formula	space group	functional	ΔEf [eV/atom]
Ba₃SrGa₂Sb₂O₁₂	P6₃mc	DFT (r2SCAN)	-2.43